## the gas-phase reaction WOI4 → WOI3 + I
PBE0-D3(BJ) results
interatomic distance from tungsten to the iodine atom of the leaving ligand in the reactant: 2.667 angstrom
overall Wiberg-Mayer bond order between the leaving ligand and the rest of the complex: 0.93
relaxed force constant of the bond that breaks: 128 N/m
Bader charge of the leaving ligand in the reactant: -0.32 e
vertical electronic dissociation energy (unrelaxed fragments): 235 kJ mol⁻¹

## the gas-phase dissociative electron attachment e⁻ + AlCl(PH3) → Al(PH3)⁻ + Cl
PBE0-D3(BJ)//ωB97X-D3(BJ) results
remark: not checked against measurements
thermodynamic threshold (T = 0 K): 4.27 eV